r2SCAN shifted to the HSE06 gap predicts that Rb3NaZn2H8 in P-3m1 has a refractive index at 589 nm (across c) of 1.75 and a refractive index at 589 nm (along c) of 1.74.

r²SCAN gives La₃PtSi₃ in C2/m, #12 an energy of formation of -0.98 eV per atom.

r2SCAN+rVV10 gives FrCuZrSe3 in Cmcm a mean Bader basin volume (Fr) of 39.2 Å³, a mean Bader basin volume (Cu) of 13.8 Å³, a mean Bader basin volume (Zr) of 13.5 Å³ and a mean Bader basin volume (Se) of 31.9 Å³.

r²SCAN gives ZrInSn₂ in P4/mmm, #123 a plasma frequency of 4.96 eV, a rms Fermi velocity of 6.55 ×10⁵ m/s, a resistivity times mean free path of 14.6 ×10⁻¹⁶ Ω m², a lowest plasma frequency of 4.78 eV, a highest plasma frequency of 5.30 eV and a resistivity times mean free path along best axis of 14.4 ×10⁻¹⁶ Ω m².